Simulation summary

| compound | case | theory | remark | d_TS(C-O), breaking bond [Å] | magnitude of the imaginary frequency at the transition state in the rigid-slab approximation [cm^-1] | net Bader charge of the adsorbate at the transition state [e] | zero-point energy correction to the forward activation energy [eV] |
|---|---|---|---|---|---|---|---|
| CH3OH(a) → CH3(a) + OH(a) on fluorine-precovered molybdenum (110) at 7.1 F nm⁻² | slab area 1.12 × 10⁻¹⁴ cm² per cell | rev-vdW-DF2 | the barrier may be too high, as the path starts above the reactants' lowest state; the layer rearranges into a higher form than its reference, and a lower one may exist | 2.15 | 393 | -0.32 | -0.18 |